Simulation summary

crystal	symmetry	case	functional	remark	result
alpha-Al2O3	R-3c	Ca on Al's site next to N on O's site, in its lowest form at each charge	HSE06 hybrid DFT	the supercell may bias an open shell's anisotropy; not checked against measurements	slope of defect formation energy vs. (001) biaxial tensile strain, charge state -1, Fermi level at VBM -530 meV/%; rate of change of the formation energy with uniaxial-stress tensile strain along [100], q = -1, Fermi energy at the valence band edge, lowest value over orientations -188 meV/%; upper limit over orientations of the formation energy vs. tensile strain slope, uniaxial stress along [100], charge -1, Fermi energy at the valence band edge -185 meV/%
amorphous Y2Si2O7	-	reaction Si-O + HF → Si-F + H-O of one molecule with one Si-O bond, at one 1.58 Å bond picked for a low transition state, with the attacked Si bonded to 4 O, and the leaving O to 1 Si and 2 Y at angles of 99° and 158° to the bond	PBE0-D3(BJ) on r2SCAN+rVV10 geometries	a learned potential made the glass	theoretical Γ-point band gap of the cell before the molecule is introduced 6.63 eV
Mn_1 on Rh(111)	-	-	transition-state theory on RPBE with PBEsol's prefactor	the same calculation in r2SCAN+rVV10 missed its lab check on barriers; only a scale, as the barrier is under 3 kT	surface-diffusion hop rate per path, lowest-barrier direction, 250 °C 1.8e+11 s⁻¹; surface-diffusion hop rate per path, lowest-barrier direction, 400 °C 3.1e+11 s⁻¹
amorphous SiO₂ bearing 1.4 free OH groups per nm²	-	reaction Si(acac)2* + Hacac(g) → Si(acac)3* + H* (on O) at a top Si atom (originally bonded to 4 O), 1.45 nm² cell	RPBE//r2SCAN+rVV10	not checked against measurements; a state may be metastable; another Si also takes a fifth neighbour, which the equation doesn't show; crowded by its periodic images; one patch of a glass that a learned potential made; the site is in a strained three-membered ring; the surface is metastable, as it has a lower form	ΔE_uptake of the ligand 0.27 eV